Computed values

Ga incorporated on the Zn sublattice (next to 4 Al, 4 Ta and 4 Zn) in Ta₂Zn₃Al₃ (space group Pmmm) (1/12 substitution) was studied in PBEsol, where its energy of substitution equals 0.14 eV.